Computed values

| formula | space group | case | method | remark | result |
|---|---|---|---|---|---|
| polar o-Hf0.5Zr0.5O2 with 3.12% of the cations replaced by Mg and 1.56% of the O sites left vacant as compensation | - | (111) film, -2% biaxial strain, Zr16Hf15MgO63 SQS cell, single domain, axis 1 = long axis, axis 3 ∥ P (fluorite reference) | PBEsol | not checked against measurements | piezoelectric constant e33 -1.71 C m⁻²; piezoelectric constant e31 -1.02 C m⁻²; piezoelectric constant e32 -1.60 C m⁻²; piezoelectric constant e15 -0.16 C m⁻²; piezoelectric constant e24 0.75 C m⁻² |
| gas-phase reaction Hf(MeCp)2(CH3)2 + Si(NH2)4 → Hf(NHSi(NH2)3)(MeCp)(CH3)2 + MeCpH | - | second reactant: a molecular model of an amino group; surface modeled: silicon nitride; MeCpH: 1-methylcyclopentadiene | ωB97X-D3(BJ) | the new group bends back onto the metal, which a surface may not allow | d(Hf–N) of the new bond in the first product 2.10 Å; Hf–N Mayer bond order in the first product (new bond) 0.91; Hirshfeld charge q(Hf) in the first product 0.59 e |
| Mo(110)-(2×1) with 0.5 ML of O in threefold hollow sites | - | Mo atom (in C5MoO5; bonded to 5 C, and to O of the surface) of reacted Mo(CO)6 (split into C5MoO5 (on Mo and O) and CO (on Mo)), surface concentration Γ = 0.89 nm⁻² | r2SCAN ΔSCF on r2SCAN+rVV10 geometries | its lab check passed, but had no case like this; other products may be lower; less sure for a transition metal in a compound | Mo 3d5/2 XPS peak position on a Fermi-referenced binding-energy scale calibrated with one measured line 228.18 eV; XPS chemical shift of Mo 3d5/2 from the substrate component 0.29 eV; Mo 3d5/2 CLS in the initial-state approximation, relative to the substrate peak -0.13 eV; Mo 3d5/2 final-state shift vs. the substrate line 0.42 eV |
| non-crystalline SiO2 with 4.1 surface OH groups per square nanometer | - | reaction O-[C4H12NSi]* + HfCl4 → O-HfCl3* + [C4H12NSi]Cl at a full inhibitor layer of bis(dimethylamino)dimethylsilane (bound by SiMe2(NMe2)2 + H* → SiC4H12N* + C2H7N; 2.1 per nm²), cell footprint 1.45 nm², gas pressure set to 10 Pa | transition-state theory on r2SCAN+rVV10 | not checked against measurements; from a constrained structure, not a true saddle; one patch of a glass that a learned potential made; the slab has a lower form; with estimated vibrations | log10 of the attempt frequency for reaction from the adsorbed state in s⁻¹ at 250 °C 13.1; log10 k_fwd (k_fwd in s⁻¹, adsorbed reactant) at 250 °C 0.0 |
| cubic PdAl | P2_13 | aluminum interstitial (Al_{i}), most stable open-site configuration found, dumbbells excluded | PBEsol + dilute-defect thermodynamics | not checked against measurements | effective formation energy at 300 °C in the stoichiometric crystal 3.84 eV; Arrhenius formation energy at 300 °C in Al-rich material (0.2 at.% excess Al) 3.04 eV; Arrhenius formation energy at 300 °C in Pd-rich material (0.2 at.% excess Pd) 4.63 eV |
| anatase (titanium dioxide) | - | iron substitutional on titanium (Fe_{Ti}) | HSE06 | a charge may not be stable; this method missed its lab check | highest thermodynamically stable charge state 2 e; lowest stable net charge -2 e |
| gas-phase dissociation YEtCl2 → YCl2 + C2H5 | - | - | PBE0-D3(BJ)//ωB97X-D3(BJ) | not checked against measurements | bond dissociation energy (BDE) at 0 K 2.71 eV |
| OH-terminated a-MoO3 (4.1 OH/nm²) as a model for molybdenum native oxide | - | H2O adsorbed on a full inhibitor layer of acetylacetone (enol) (bound by Hacac + OH* → C5H7O2* + H2O; 4.1 per nm²), 1.46 nm² periodic slab model | r2SCAN+rVV10 | includes a rearrangement of the surface; one patch of a glass that a learned potential made; the inhibitor has turned some surface atoms into loose molecules, and may etch | shift in the slab cell's dipole moment caused by adsorption (positive end towards vacuum counted as positive) -0.33 e Å; ΔE_ZPE of adsorption 0.13 eV |